Computed values

With PBE+D3(BJ), we obtain for the (110) surface plane of cubic diamond (C) (3.8 Å film, hydrogen-capped) an ionization potential (IP) of 3.9 eV.